Calculated properties

Calculations on a bilayer of MoSiGeN4 (N-Ge-N-Mo-N-Si-N from the bottom) on MoSi2N4 with its upper layer shifted 1/6 of the cell's long diagonal from AbBcBbA AbBcBbA stacking (sites lettered from the bottom, anions in capitals, strained to a common lattice, AbBcBbA BcCaCcB is at 1/3) with r2SCAN+rVV10 (remark: not checked against measurements) yield a relative stacking energy (reference: AbBcBbA BcCaCcB) of 42.40 meV per unit cell, an interlayer gap Δz between the interfacial atomic planes of 3.192 Å and an out-of-plane potential difference (top minus bottom, in vacuum) of 595.6 mV.